DFT results

Formula & Symmetry & System & Method & Remark & Result \\
\hline
ordered Nb₀.₅Ta₀.₅ & #65 & - & PBEsol & - & volume 17.6 Å³/atom \\
SnMgGe₂N₄ & #8 & under 20 GPa pressure & HSE06@PBE & - & computed smallest direct gap 2.166 eV \\
antiperovskite Co₃MgC & - & - & LDA & - & density of states within about 0.2 eV of the Fermi level 0.761 states/eV per atom; spin polarisation near the Fermi level -49.16 %; largest spin moment on one atom 0.333 μB \\
Mn2Fe4HgGe & R-3m & - & PBE & not the ground state; doubtful & density 9.732 g/cm³; mean distance to the nearest neighbour 2.433 Å; lattice constant c 20.77 Å \\